With ωB97M-V//r2SCAN+rVV10, we obtain for the reaction O-H* + HfCp(OMe)3 → O-Hf(OMe)3* + CpH (HfCp(OMe)3 = (cyclopentadienyl)trimethoxohafnium) at a full inhibitor layer of aniline (bound by aniline + OH* → C6H6N* + H2O; 4.2 per nm²), less one molecule per cell, on amorphous HfO2 with 6.7 OH per nm² (1.19 nm² cell) (remark: not checked against measurements; one patch of a glass that a learned potential made) a reaction energy (from the separated reactants to the adsorbed products) of -1.06 eV and a reaction energy (from the separated reactants to the separated products) of -0.78 eV.
Calculations on the reaction Si-H* + MoCl5 → Si-Cl* + MoHCl4 on H-covered Si0.5Ge0.5(100)-(2×1) in which both atoms of every dimer carry one H each (slab cell with a surface area of 1.22 nm²) with optB88-vdW//r2SCAN+rVV10 (remark: r2SCAN+rVV10 missed its lab check on barriers; one random arrangement of the alloy; the saddle may be that of another motion) yield an activation barrier (from the adsorbed state) of 0.64 eV and a transition-state energy (relative to the separated reactants) of -0.35 eV.
Calculations on the reaction CoCp2 → Co(C5H5)* + C5H5* (CoCp2 = bis(cyclopentadienyl)cobalt) at a full inhibitor layer of butanethiol (bound by BuSH → C4H9S* + ½ H2; 6.1 per nm²), less one molecule per cell, on bare Co(0001) (1.47 nm² cell, gas at 10 Pa) with transition-state theory on rev-vdW-DF2//r2SCAN+rVV10 (remark: not checked against measurements; a surface atom is drawn up, over an unknown barrier; from a constrained structure, not a true saddle; its electronic state is in doubt; the inhibitors move aside, over an unknown barrier; with estimated vibrations) yield a log10 of the rate constant of the reaction from the adsorbed state in s⁻¹ (250 °C) of -32.3.
Calculations on Si(NCO)4 adsorbed on a full inhibitor layer of aniline (bound by aniline → C6H6N* + ½ H2; 5.4 per nm²) on clean Cu(111) (A = 1.48 nm², P = 10 Pa) with transition-state theory on optB88-vdW//r2SCAN+rVV10 (remark: not checked against measurements; with estimated vibrations) yield a log10 of the equilibrium fractional coverage by the intact molecule, ignoring reactions (250 °C) of -9.1.
With rev-vdW-DF2//r2SCAN+rVV10, we obtain for the reaction [C5H14NSi]* + HfCp2Me2 → Me* + [C5H14NSi]Hf(C5H5)2Me* (HfCp2Me2 = bis(cyclopentadienyl)dimethylhafnium) at a full inhibitor layer of (dimethylamino)trimethylsilane (bound by SiMe3(NMe2) → SiC5H14N* + ½ H2; 1.9 per nm²) on clean Ru(0001) (slab cell with a surface area of 1.57 nm²) (remark: not checked against measurements; from a constrained structure, not a true saddle) a transition-state energy (relative to the separated reactants) of 0.76 eV and an activation barrier (from the adsorbed state) of 1.29 eV.
With RPBE//r2SCAN+rVV10, we obtain for the reaction Ru(chd)(CO)3 → C9H7O3Ru* + H* (by C-H scission; Ru(chd)(CO)3 = tricarbonyl(1,3-cyclohexadiene)ruthenium) on disordered RuO2 layer on Ru(0001), with 3.8 OH per nm² (a model of ruthenium's native oxide) (1.57 nm² cell) (remark: r2SCAN+rVV10 missed its lab check on barriers; a lower, reacted state exists; its electronic state is in doubt; one patch of a glass that a learned potential made) an activation barrier (from the adsorbed state) of 0.83 eV.
Calculations on the reaction Hf(OtBu)4 → C16H35HfO4* + H* (by C-H scission; Hf(OtBu)4 = tetrakis(tert-butoxo)hafnium) on pristine NiAl(110) (slab cell with a surface area of 0.92 nm²) with r2SCAN+rVV10 (remark: this method missed its lab check on barriers; crowded by its periodic images) yield an activation barrier (from the adsorbed state) of 0.90 eV and a transition-state energy (relative to the separated reactants) of -1.09 eV.
With r2SCAN+rVV10, we obtain for the reaction O-H* + HfCl4 → O-HfCl3* + HCl at a full inhibitor layer of aniline (bound by aniline + OH* → C6H6N* + H2O; 3.3 per nm²), less one molecule per cell, on (0001)-oriented hexagonal La2O3 with a hydroxyl-terminated surface carrying 10.0 OH sites per nm² (slab cell with a surface area of 1.20 nm²) (remark: not checked against measurements; from a constrained structure, not a true saddle; the slab has a lower form; the surface has many forms, and lower ones may exist; the true top may be higher) a transition-state energy (relative to the separated reactants) of -1.16 eV, an activation barrier (from the adsorbed state) of 0.58 eV and a shift of the transition-state energy by the inhibitor (inhibited less uninhibited surface, each at its best site) of 1.32 eV.
Calculations on the reaction N-H* + HfCl4 → N-HfCl3* + HCl at a full inhibitor layer of butanethiol (bound by BuSH + NH2* → C4H9S* + NH3; 3.4 per nm²), less one molecule per cell, on NH2- and H-passivated Si(100)-(2×1) with one of each on every dimer and the NH2 groups lined up on a single side of the row (A = 1.18 nm², P = 10 Pa) with transition-state theory on HSE06-D3(BJ)//r2SCAN+rVV10 (remark: not checked against measurements; with estimated vibrations) yield a Arrhenius activation energy of desorption of the gaseous product (250 °C) of 0.26 eV and a log10 of the rate constant of desorption of the gaseous product in s⁻¹ (250 °C) of 12.0.
With transition-state theory on optB88-vdW//r2SCAN+rVV10, we obtain for HfCl4 adsorbed on a full inhibitor layer of (dimethylamino)trimethylsilane (bound by SiMe3(NMe2) → SiC3H9* + C2H6N*; 1.2 per nm²) on W(110), with half a layer of O in threefold hollows (2×1) (1.70 nm² cell, gas at 10 Pa) (remark: not checked against measurements; with estimated vibrations) a log10 of the equilibrium fractional coverage by the intact molecule, ignoring reactions (250 °C) of 0.0.
Calculations on the reaction MoCl5 → MoCl4* + Cl* at a full inhibitor layer of pyridine (bound by pyridine → C5H4N* + ½ H2; 4.2 per nm²), less one molecule per cell, on clean Pt(111) (slab cell with a surface area of 1.67 nm²) with r2SCAN+rVV10 (remark: an unconfirmed saddle; the inhibitors move aside, over an unknown barrier) yield a reacting Mo-Cl distance at the transition state of 3.39 Å, a reacting Mo-Pt distance at the transition state of 3.15 Å and a reacting Cl-Pt distance at the transition state of 3.49 Å.
Calculations on MoO2Cl2 adsorbed on a full inhibitor layer of pyridine (bound by pyridine → C5H4N* + ½ H2; 5.2 per nm²) on bare c-TaN(100) (distorted) (A = 1.54 nm², P = 10 Pa) with transition-state theory on r2SCAN+rVV10 (remark: not checked against measurements; the adsorbed precursor is ionized, so this holds only at about one per cell; the ideal slab's distortion is peculiar to this cell; the reference layer relaxed to a lower form; with estimated vibrations) yield a log10 of the equilibrium fractional coverage by the intact molecule, ignoring reactions (400 °C) of -4.2.
With transition-state theory on r2SCAN+rVV10, we obtain for the reaction MoF6 → MoF4* + F* + F* at a full inhibitor layer of butanethiol (bound by BuSH → C4H9S* + ½ H2; 5.9 per nm²) on clean Mo(110) (A = 1.54 nm², P = 10 Pa) (remark: not checked against measurements; each molecule is taken to wait as the bound ion; from a constrained structure, not a true saddle; the adsorbed precursor is ionized, so this holds only at about one per cell; the inhibitors move aside, over an unknown barrier; the product can fall back, so it assumes a further step that takes 1 s; the top may be a constrained point on the way into the layer; with estimated vibrations) a log10 of the net rate per site in s⁻¹, ignoring competing reactions (250 °C) of -0.8, a log10 of the net rate per site in s⁻¹, ignoring competing reactions (400 °C) of 0.5 and a log10 of the net rate per site in s⁻¹, ignoring competing reactions (550 °C) of -1.6.
With transition-state theory on ωB97M-V//r2SCAN+rVV10, we obtain for the reaction C5H13O2Si* + H2 → C5H14O2Si + H* at a full inhibitor layer of trimethoxy(propyl)silane (bound by Si(nPr)(OMe)3 + H* → SiC5H13O2* + CH4O; 2.0 per nm²) on amorphous WO3 with 4.1 OH/nm² (model of the native oxide on W) (A = 1.46 nm², P = 10 Pa) (remark: r2SCAN+rVV10 missed its lab check on layers' densities and losses; one patch of a glass that a learned potential made; the saddle covers only part of the step; with estimated vibrations) a log10 of the net rate per site in s⁻¹, ignoring competing reactions (150 °C) of -29.0, a log10 of the net rate per site in s⁻¹, ignoring competing reactions (250 °C) of -23.0, a log10 of the net rate per site in s⁻¹, ignoring competing reactions (350 °C) of -18.9 and a log10 of the net rate per site in s⁻¹, ignoring competing reactions (450 °C) of -16.0.
With transition-state theory on r2SCAN+rVV10, we obtain for the reaction [C6H5N]H* + Ru(EtCp)2 → [C6H5N]Ru(EtCp)* + EtCpH (Ru(EtCp)2 = bis(ethylcyclopentadienyl)ruthenium) at a full inhibitor layer of aniline (bound by aniline → C6H6N* + H*; 2.7 per nm²), less one molecule per cell, on adsorbate-free (010) face of NiSi (Miller indices referred to the Pnma cell with b shortest) (A = 1.13 nm², P = 10 Pa) (remark: not checked against measurements; crowded by its periodic images; from a constrained structure, not a true saddle; the final products' energy is unknown; the slab has a lower form; with estimated vibrations) a log10 of the net rate per site in s⁻¹, ignoring competing reactions (150 °C) of -35.2, a log10 of the net rate per site in s⁻¹, ignoring competing reactions (250 °C) of -28.6 and a log10 of the net rate per site in s⁻¹, ignoring competing reactions (350 °C) of -24.2.
Calculations on the reaction O-H* + Ru(tmm)(CO)3 → O-Ru(CO)3(tmm·H)* (Ru(tmm)(CO)3 = tricarbonyl(trimethylenemethane)ruthenium) at a full inhibitor layer of (dimethylamino)trimethylsilane (bound by SiMe3(NMe2) + H* → SiC3H9* + C2H7N; 2.8 per nm²), less one molecule per cell, on model of the native oxide film on cobalt, wurtzite CoO(0001) with bridging OH at a surface density of 5.7 nm⁻² (A = 1.40 nm², P = 10 Pa) with transition-state theory on r2SCAN+rVV10 (remark: not checked against measurements; with estimated vibrations) yield a log10 of the prefactor of the reaction from the adsorbed state in s⁻¹ (250 °C) of 12.9 and a log10 of the rate constant of the reaction from the adsorbed state in s⁻¹ (250 °C) of 0.1.